TiTaNi2AlSi3 in Pmm2 | PBEsol | bulk elastic modulus: 171 GPa
orthorhombic SrGaSb in Pnma, orthorhombic | PBEsol | bulk elastic modulus: 36 GPa
tetragonal CuInCl<sub>4</sub> in I-4, tetragonal | DD-r2SCANH (remark: doubtful) | calculated max. energy gap near E<sub>F</sub>: 4.063 eV
LuScMn2Fe2C4 in C2 | SOGGA11 | volume per atom: 11.2 A^3/atom
Sc3NiCu2 in Cmmm | MACE-MPA-0 (machine-learned potential) | lowest zone-center optical phonon frequency (negative if imaginary): 51.75 1/cm
monoclinic TaNb<sub>6</sub>C<sub>3</sub>N<sub>4</sub> in Cm, monoclinic, Ta<sub>Nb</sub><sup>0</sup> defect (site 6 of 6), 42 atoms per supercell | PBEsol | mean density of states in a window of roughly ±0.4 eV centred on E<sub>F</sub>: 0.469 states/eV per atom
Y2RhSi3 in P63/mmc, Ta substituting for Y (next to 12 Si), 1 in 8 | r2SCAN | mean density of states in a window of roughly ±0.4 eV centred on E<sub>F</sub>: 0.289 states/eV per atom
tetragonal ThPt<sub>2</sub>B<sub>2</sub>C(100) surface in I4/mmm, tetragonal, 7.6 Å slab | PBEsol | vacuum work function: 4.52 eV
tetragonal WCoNi<sub>2</sub> in I-4m2, tetragonal, Va<sub>Co</sub><sup>0</sup> defect, 32 atoms per supercell | r2SCAN-L | mean density of states in a window of roughly ±0.4 eV centred on E<sub>F</sub>: 0.763 states/eV per atom
Y2Pd2Al in P4/mbm, neutral H interstitial, 30-atom cell | r2SCAN | maximum displacement of a host atom from its unrelaxed position: 0.120 Å
orthorhombic ordered Sc<sub>0.75</sub>Al<sub>0.25</sub>N in Pmmn, orthorhombic, Ti<sub>Sc</sub> defect (site 1 of 3), with 8.33% titanium | MS-B86bl | calculated max. energy gap near E<sub>F</sub>: 0.511 eV | calculated E<sub>LUMO</sub> − E<sub>HOMO</sub>: 0.000 eV
In4Ga3AlAs8 in Pm, neutral In vacancy (site 3 of 4), 32-atom cell | HLE16 (remark: doubtful: the moment doesn't fit the electron count, so bands are partly filled on this k-mesh) | calculated E<sub>LUMO</sub> − E<sub>HOMO</sub>: 0.000 eV
monoclinic La<sub>2</sub>NiPtO<sub>6</sub> in C2/m, monoclinic, Al<sub>Ni</sub> defect, 1/4 substitution | HSE06 (remark: not the ground state) | calculated max. energy gap near E<sub>F</sub>: 2.236 eV | cell spin magnetic moment: 5 μ_B | largest atomic spin magnetic moment: 1.707 μ_B
rhombohedral Ga<sub>2</sub>AlBAs<sub>4</sub>(11-20) surface in R3m, rhombohedral, 7.7 Å slab | BEEF-vdW | calculated E<sub>gap</sub>: 1.01 eV
orthorhombic Hf<sub>2</sub>NiSi<sub>3</sub> in Fmmm, orthorhombic, Ge<sub>Si</sub> defect (site 1 of 2), 1/18 substitution | r2SCAN | unit-cell parameter a: 7.256 Å | lattice constant b: 7.682 Å | c-axis lattice parameter: 13.30 Å | average nearest-neighbor distance at the 3-coordinate dopant site: 2.286 Å | relative change in mean atomic volume: 0.439 %
Sr₄AuN₂I in No. 166, neutral Au monovacancy (V(Au)), 32-atom host supercell, chemical potentials taken from the elemental phases | HSE06 (remark: doubtful: it includes the strain energy of another functional's geometry) | energy of formation: 0.63 eV